First-principles data

[GGA-PBE] Ag2Mn3O8 (C2/m): volume = 11.6 Å³/atom
[r²SCAN+U] strontium manganese ruthenium oxide Sr2MnRuO6 (P4/mcc, no. 124): volume = 12.0 Å³/atom